Simulation summary

r²SCAN+D4+SOC gives the (11$\bar{2}$0) facet of rhombohedral AuBa$_3$ (No. 166) (11.5 Å thick film) a theoretical VBM–CBM gap of 0.00 eV.

r²SCAN+rVV10 gives the (1 1 0) facet of cubic AlIrMn$_2$ (No. 216) (4.1 Å thick film) a theoretical VBM–CBM gap of 0.00 eV.

HSE predicts that the (1 1 0) facet of monoclinic Nb$_2$Hf$_2$CN$_3$ (No. 10) (13.3 Å thick film) has a theoretical VBM–CBM gap of 0.00 eV.

LC-ωPBE predicts that triclinic Cd$_2$PbSnBr$_4$I$_4$ (No. 2) has a theoretical VBM–CBM gap of 7.45 eV.

HSE predicts that tetragonal NbTa$_8$ (No. 139) has a theoretical VBM–CBM gap of 0.00 eV.

HSE03+SOC gives the (0 0 1) facet of monoclinic RuNb$_4$ (No. 12) (8.5 Å thick film) a theoretical VBM–CBM gap of 0.00 eV.

HSE gives the (1 0 1) facet of tetragonal Nb$_3$B$_2$ (No. 127) (5.8 Å thick film) a theoretical VBM–CBM gap of 0.00 eV. As measured, bulk Nb3B2 (P4/mbm) has a band gap of 0 eV (metallic, no gap).

DD-r²SCANH gives SnGeO4 (Cmmm) a theoretical VBM–CBM gap of 3.99 eV.

r²SCAN+rVV10 predicts that monoclinic RhBiBr$_6$ (No. 5) has a theoretical VBM–CBM gap of 1.48 eV.

HLE16 predicts that the (11$\bar{2}$0) facet of trigonal AlInAs$_2$ (No. 156) (12.4 Å thick film) has a theoretical VBM–CBM gap of 1.55 eV.

HSE gives the (010) surface of RbAgHgSe2 (C2/m) (8.8 Å film) a theoretical VBM–CBM gap of 2.02 eV.

HSE predicts that the (0 0 1) facet of tetragonal NbScGe (No. 129) (22.1 Å thick film) has a theoretical VBM–CBM gap of 0.00 eV.

HISS gives the (1 1 0) facet of tetragonal AlInSc$_2$N$_4$ (No. 99) (11.1 Å thick film) a theoretical VBM–CBM gap of 2.36 eV.

HSE predicts that the (0 0 1) facet of tetragonal CsIF (No. 139) (10.5 Å thick film) has a theoretical VBM–CBM gap of 0.00 eV.

r²SCAN predicts that the (1 0 0) facet of tetragonal CuRbFCl$_2$ (No. 140) (7.3 Å thick film) has a theoretical VBM–CBM gap of 0.00 eV.

HSE predicts that the (3 1 1) facet of cubic Ag$_3$Pt (No. 221) (6.0 Å thick film) has a theoretical VBM–CBM gap of 0.00 eV.